r²SCAN ΔSCF on r²SCAN+rVV10 geometries gives a C atom (in C8H21HfN2O2; bonded to 3 H and C; one of 2 alike) of the adsorbed product of the step O-Hf(NEtMe)3* + glycol → O-Hf(NEtMe)2(OCH2CH2OH)* + HNEtMe (earlier: Hf(NEtMe)4 binds at O-H and loses NEtMe as HNEtMe) on α-cristobalite SiO2(101) surface with 4.9 single silanol groups per nm² (adsorbed at a surface density of 0.61 × 10¹⁴ per cm²) (remark: its lab check passed, but had no case like this; the product may have lower forms) a C 1s core ionization energy (relative to the vacuum level of the surface with no adsorbate, calibrated using one experimental peak) of 289.90 eV.